## Pt3Au (Pm-3m, No. 221)
PBEsol results
D(E) averaged from about 0.4 eV below to about 0.4 eV above EF: 1.128 states/eV per atom

## ZrSeTe, neutral selenium vacancy (V_Se) in a sheet, 36-atom cell, from the pure elements
LDA results
remark: doubtful: it includes the strain energy of another functional's geometry
E_form: 2.72 eV